| Compound | Space group | Theory | Result |
|---|---|---|---|
| CaPdIn5 | P4/mmm | r2SCAN meta-GGA | R(450 nm) 65 %; R(550 nm) 75 %; R(633 nm) 74 %; R(650 nm) 74 % |
| AgAuNb2Se4 | P-3m1 | r2SCAN meta-GGA | Fermi-level density of states 0.13 per eV per atom |